Computed values

monoclinic As2Se3, Ar_i defect, chemical potentials referenced to the elemental phases / r2SCAN+rVV10 with HSE06 band edges (remark: a lower state may be missing; not converged with the cell's size; not checked against measurements) / formation energy with the Fermi level at midgap 1.78 eV / energetically most favorable charge state, Fermi level halfway between VBM and CBM 0.00 e
ferroelectric LiNbO3 (space group #161), K_Nb defect, chemical potentials referenced to the elemental phases / HSE06 hybrid DFT (remark: a hybrid suits this metal reservoir poorly; not checked against measurements) / formation energy with the Fermi level at midgap 10.12 eV / energetically most favorable charge state, Fermi level halfway between VBM and CBM -4 e / defect formation energy ΔH_D,q (q = +4, E_F = E_V) 4.94 eV / defect formation energy ΔH_D,q (q = +2, E_F = E_V) 7.87 eV / defect formation energy ΔH_D,q (q = 0, E_F = E_V) 11.57 eV / defect formation energy ΔH_D,q (q = -2, E_F = E_V) 15.76 eV
MgSe4Zn3 (space group #215), Ir_Zn defect, ordered alloy, chemical potentials referenced to the elemental phases / HSE06 hybrid DFT (remark: a hybrid suits this metal reservoir poorly; not checked against measurements) / formation energy with the Fermi level at midgap 3.38 eV / energetically most favorable charge state, Fermi level halfway between VBM and CBM 0.00 e / defect formation energy ΔH_D,q (q = +2, E_F = E_V) 2.29 eV / defect formation energy ΔH_D,q (q = +1, E_F = E_V) 2.55 eV / defect formation energy ΔH_D,q (q = 0, E_F = E_V) 3.38 eV / defect formation energy ΔH_D,q (q = -1, E_F = E_V) 5.71 eV
Ge4S3Se (space group #2), Al_i defect, ordered alloy, chemical potentials referenced to the elemental phases / HSE06 hybrid DFT (remark: a lower state may be missing; not checked against measurements) / formation energy with the Fermi level at midgap 0.52 eV / energetically most favorable charge state, Fermi level halfway between VBM and CBM 1 e / defect formation energy ΔH_D,q (q = +3, E_F = E_V) -1.26 eV / defect formation energy ΔH_D,q (q = +1, E_F = E_V) -0.29 eV
O6Pb2TiZr (space group #160), Rh_Zr defect, chemical potentials referenced to the elemental phases / rev-vdW-DF2 with HSE06 band edges (remark: not checked against measurements) / formation energy with the Fermi level at midgap 7.85 eV / energetically most favorable charge state, Fermi level halfway between VBM and CBM -1 e
orthorhombic perovskite O3PbZr (space group #55), Se_O defect, 4f site, 2 Zr neighbours at a mean 2.05 Å, elemental reservoirs / r2SCAN with HSE06 band edges (remark: a lower state may be missing; not checked against measurements) / formation energy with the Fermi level at midgap 4.13 eV / energetically most favorable charge state, Fermi level halfway between VBM and CBM 0.00 e
ferroelectric LiO3Ta (space group #161), Ag_Ta defect, chemical potentials referenced to the elemental phases / r2SCAN with HSE06 band edges (remark: not checked against measurements) / formation energy with the Fermi level at midgap 12.08 eV / energetically most favorable charge state, Fermi level halfway between VBM and CBM -2 e
MgZn7Se8 (space group F-43m), P on Mg's site, an ordered alloy, with the pure elements as reservoirs / r2SCAN with HSE06 band edges (remark: not checked against measurements) / formation energy with the Fermi level at midgap 4.70 eV / energetically most favorable charge state, Fermi level halfway between VBM and CBM 1 e
Al4AsSb3 (space group #215), Na_Al defect, ordered alloy, chemical potentials referenced to the elemental phases / r2SCAN+rVV10 with HSE06 band edges (remark: not checked against measurements) / formation energy with the Fermi level at midgap 1.75 eV / energetically most favorable charge state, Fermi level halfway between VBM and CBM -1 e
zinc-blende SeZn (space group #216), Bi_Se defect, chemical potentials referenced to the elemental phases / r2SCAN with HSE06 band edges (remark: not checked against measurements) / formation energy with the Fermi level at midgap 3.32 eV / energetically most favorable charge state, Fermi level halfway between VBM and CBM 0.00 e
Al3N4Y (space group #8), Br_N defect, ordered alloy, Wyckoff position 2a, coordinated by 4 Al at an average distance of 2.02 Å, chemical potentials referenced to the elemental phases / rev-vdW-DF2 with HSE06 band edges (remark: a lower state may be missing; not converged with the cell's size; not checked against measurements) / formation energy with the Fermi level at midgap 0.70 eV / energetically most favorable charge state, Fermi level halfway between VBM and CBM 2 e
3C-GaP, Rh_Ga defect, chemical potentials referenced to the elemental phases / HSE06 hybrid DFT (remark: a hybrid suits this metal reservoir poorly; not checked against measurements) / formation energy with the Fermi level at midgap 1.42 eV / energetically most favorable charge state, Fermi level halfway between VBM and CBM 0.00 e / defect formation energy ΔH_D,q (q = +1, E_F = E_V) 1.01 eV / defect formation energy ΔH_D,q (q = 0, E_F = E_V) 1.42 eV / defect formation energy ΔH_D,q (q = -1, E_F = E_V) 2.64 eV / defect formation energy ΔH_D,q (q = -2, E_F = E_V) 4.24 eV
orthorhombic Sb2Se3, Ge_Se defect, 4c Wyckoff site, 3 Sb neighbors at an average of 2.87 Å, chemical potentials referenced to the elemental phases (Δμ_i = 0) / r2SCAN+rVV10 with HSE06 band edges (remark: not checked against measurements) / formation energy with the Fermi level at midgap 1.59 eV / energetically most favorable charge state, Fermi level halfway between VBM and CBM 0.00 e
zinc-blende InSb, Gd_In defect, chemical potentials referenced to the elemental phases / r2SCAN+rVV10 with HSE06 band edges (remark: an unsure finite-size correction; the guest's 4f shell is frozen; not checked against measurements) / formation energy with the Fermi level at midgap -0.59 eV / energetically most favorable charge state, Fermi level halfway between VBM and CBM 0.00 e
Al8As7Sb (space group #216), Bi_As defect, chemically ordered alloy, 4b position with a first shell of 4 Al at a mean radius of 2.48 Å, each μ fixed at its elemental-phase value / HSE06 hybrid DFT (remark: not checked against measurements) / formation energy with the Fermi level at midgap 1.46 eV / energetically most favorable charge state, Fermi level halfway between VBM and CBM 0.00 e / defect formation energy ΔH_D,q (q = 0, E_F = E_V) 1.46 eV
zinc-blende BP, Ar_i defect, chemical potentials referenced to the elemental phases / rev-vdW-DF2 with HSE06 band edges (remark: a lower state may be missing; not checked against measurements) / formation energy with the Fermi level at midgap 11.80 eV / energetically most favorable charge state, Fermi level halfway between VBM and CBM 0.00 e
AlGaSb2 (space group #115), Zr_Ga defect, ordered alloy, chemical potentials referenced to the elemental phases / r2SCAN+rVV10 with HSE06 band edges (remark: not checked against measurements) / formation energy with the Fermi level at midgap 1.03 eV / energetically most favorable charge state, Fermi level halfway between VBM and CBM 1 e
Al3GaP4 (space group #215), Ta_i defect, ordered alloy, chemical potentials referenced to the elemental phases / HSE06 hybrid DFT (remark: a lower state may be missing; a hybrid suits this metal reservoir poorly; not checked against measurements) / formation energy with the Fermi level at midgap 3.36 eV / energetically most favorable charge state, Fermi level halfway between VBM and CBM 1 e / defect formation energy ΔH_D,q (q = +2, E_F = E_V) 1.14 eV / defect formation energy ΔH_D,q (q = +1, E_F = E_V) 2.21 eV / defect formation energy ΔH_D,q (q = 0, E_F = E_V) 4.01 eV / defect formation energy ΔH_D,q (q = -1, E_F = E_V) 6.32 eV
luzonite AlAs4Ga3, Be_Al defect, ordered alloy, chemical potentials referenced to the elemental phases / r2SCAN with HSE06 band edges (remark: not checked against measurements) / formation energy with the Fermi level at midgap 0.64 eV / energetically most favorable charge state, Fermi level halfway between VBM and CBM -1 e
rhombohedral BaO3Ti (space group #160), Zr_Ti defect, chemical potentials referenced to the elemental phases / r2SCAN with HSE06 band edges (remark: not checked against measurements) / formation energy with the Fermi level at midgap -0.83 eV / energetically most favorable charge state, Fermi level halfway between VBM and CBM 0.00 e
α-quartz GeO2, Nb_Ge defect, chemical potentials referenced to the elemental phases / rev-vdW-DF2 with HSE06 band edges (remark: not checked against measurements) / formation energy with the Fermi level at midgap -3.84 eV / energetically most favorable charge state, Fermi level halfway between VBM and CBM 1 e
rock-salt PbS, Sn_S defect, chemical potentials referenced to the elemental phases / rev-vdW-DF2 with HSE06 band edges (remark: a lower state may be missing; not checked against measurements) / formation energy with the Fermi level at midgap 2.97 eV / energetically most favorable charge state, Fermi level halfway between VBM and CBM -2 e
Al3InP4 (space group #215), Ta_In defect, ordered alloy, chemical potentials referenced to the elemental phases / rev-vdW-DF2 with HSE06 band edges (remark: not checked against measurements) / formation energy with the Fermi level at midgap 1.78 eV / energetically most favorable charge state, Fermi level halfway between VBM and CBM 1 e
MgSe2Zn (space group #115), Ga_Zn defect, ordered alloy, chemical potentials referenced to the elemental phases / rev-vdW-DF2 with HSE06 band edges (remark: not checked against measurements) / formation energy with the Fermi level at midgap 0.27 eV / energetically most favorable charge state, Fermi level halfway between VBM and CBM 1 e